We ran LDA on an antiparallel bilayer of WS2 on MoS2 midway between AbA BaB and AbA CbC stacking (sites lettered from the bottom, anions in capitals, strained to a common lattice, in an applied vertical field D/ε0, positive upward, atoms held fixed) (remark: not checked against measurements) and found that its energy relative to AbA BaB stacking at -2 V/nm is 27.38 meV per unit cell, its energy relative to AbA BaB stacking at -1 V/nm is 27.43 meV per unit cell, its energy relative to AbA BaB stacking at -0.4 V/nm is 27.46 meV per unit cell, its energy relative to AbA BaB stacking at 0 V/nm is 27.47 meV per unit cell, its energy relative to AbA BaB stacking at 0.4 V/nm is 27.48 meV per unit cell and its energy relative to AbA BaB stacking at 1 V/nm is 27.49 meV per unit cell.